Simulation summary

Crystal & Symmetry & System & Method & Remark & Result & experiment \\
\hline
Ba5Au2Ga & Fmmm & Li substituting for Au, 1 in 8 & vdW-DF-C09 & - & density of states within about 0.4 eV of the Fermi energy 0.952 states/eV per atom & - \\
B1 sodium hydride & - & neutral Na vacancy (V_Na), 54-atom cell, H-rich & DFT (LDA) & doubtful: it includes the strain energy of another functional's geometry & defect formation energy 2.60 eV & - \\
Ti₅Se₄ & I4/m & (001) face, 3.4 Å film & DFT-HSE06 & doubtful: the gap is so narrow that the bands may be crossed or inverted & calculated energy band gap 0.06 eV & - \\
Bi₂Sb₂STe₅ & Cm & neutral Sb vacancy (V_Sb) (site 2 of 2), 30-atom cell, from the pure elements & HSE06+D3(BJ) & doubtful: it includes the strain energy of another functional's geometry & defect formation energy 2.76 eV & - \\
Zr4C2NO & R-3m & neutral N vacancy, 32-atom cell & DFT-PBEsol & - & density of states within about 0.4 eV of the Fermi energy 0.288 states/eV per atom & - \\
Ti₂Ni₂CuAl₅ & P4/mbm & (100) face, 17.4 Å film & DFT-PBEsol & - & calculated energy band gap 0.00 eV & - \\
Na₂TlFeO₄ & P2/m & neutral O vacancy (V_O) (6-fold site), 32-atom cell, from the pure elements & DFT-HSE06 & - & defect formation energy 2.52 eV & - \\
KNaTeBr6 & P312 & - & DFT-HSE06 & - & calculated E_g^dir 3.311 eV & - \\
stannic sulfide & R3̄m & Hf incorporated on the Sn sublattice (Hf_Sn) (site 2 of 2), 1 in 12 & HSE06+D3(BJ) & - & calculated maximum gap around the Fermi energy 1.668 eV; calculated energy of the lowest unoccupied state relative to the highest occupied state 1.668 eV & SnS2 (P-3m1): band gap 2.28 eV (single crystal, p-type, halogen-free vapor transport, 5% excess sulfur) \\
Hg₄TeSO₈ & P2 & - & r²SCAN+D3(BJ) & - & ρ_calc 7.247 g/cm^3; mean NN distance 1.817 angstrom; a 6.421 angstrom; cell parameter along the b axis 4.566 angstrom; c-axis lattice parameter 8.523 angstrom; β (conventional cell) 91.65 deg & - \\
Ti₂CoGa₃ & P6₃/mmc & (101̄0) face, 13.0 Å film & r²SCAN+rVV10 & - & workfunction 4.08 eV & - \\
Au5Zn4Al & P4/mmm & Ag substituting for Zn (next to 1 Al, 8 Au and 5 Zn), 1 in 16 & MS-B86bl & doubtful: it includes the strain energy of another functional's geometry & energy of substitution 0.19 eV & - \\
K₂AlF₆ & - & slab model of the (101̄0) surface, about 10 Å thick (on the ordered crystal's own axes), with Na for the outermost K & DFT-HSE06 & - & density of states within about 0.2 eV of the Fermi energy 0.421 states/eV per atom & - \\
MgNiZn₁₁ & P1̄ & Ga incorporated on the Zn sublattice (Ga_Zn) (next to 10 Zn), 1 in 22 & BEEF-vdW & - & density of states within about 0.4 eV of the Fermi energy 0.327 states/eV per atom & - \\
SrCaGe & P31m & Ta incorporated on the Sr sublattice (Ta_Sr), 1 in 9 & r²SCAN+D3(BJ)-ATM & - & net spin magnetic moment per cell 1 Bohr magnetons; maximum local spin moment 0.170 Bohr magnetons & - \\
CoPd4Al5 & P4/mmm & (101) surface, 5.8 Å film & HSE12s & - & magnetic moment per atom 0.15 μB/atom & - \\